compound  theory  remark  computed Tauc optical gap [eV]  RI at 633 nm
amorphous 80HfO$_{2}$-20ZrO$_{2}$ (mol%)  r²SCAN with HSE06's shift  a learned potential made the glass  5.284  2.108
amorphous 75SnO$_{2}$-25In$_{2}$O$_{3}$ (mol%)  r²SCAN with HSE06's shift  a learned potential made the glass  2.112  2.098